First-principles data

Crystal, Space group, System, Theory, Result
ScBiO4, Cmmm, at 600 K, r2SCAN, lattice thermal conductivity (a) 9.3 W/(m K); lattice thermal conductivity (b) 7.0 W/(m K); lattice thermal conductivity (c) 14 W/(m K)
strontium titanate, P21/m, at 600 K, r2SCAN, lattice thermal conductivity 2.7 W/(m K); isotopically pure lattice thermal conductivity 2.7 W/(m K); lattice thermal conductivity in 100 nm grains 2.2 W/(m K); lattice thermal diffusivity 1.1 mm²/s; isochoric heat capacity 2.35 MJ/(m³ K); heat capacity weighted anharmonic linewidth percent of frequency 5.5